amorphous SiO$_2$ with a methylated surface, used as a model of SiOCH, having 2.8 Si-CH$_3$ and 1.4 OH per square nanometer, tricarbonyl(trimethylenemethane)ruthenium adsorbed on a full inhibitor layer of benzoic acid (bound by PhCOOH + OH* → C7H5O2* + H2O; 0.7 per nm²), cell footprint 1.45 nm², gas pressure set to 10 Pa / transition-state theory on rev-vdW-DF2//r2SCAN+rVV10 (remark: not checked against measurements; one patch of a glass that a learned potential made; the slab may have a lower form; with estimated vibrations) / log10 of the equilibrium fractional coverage by the intact molecule, ignoring reactions (250 °C): -9.2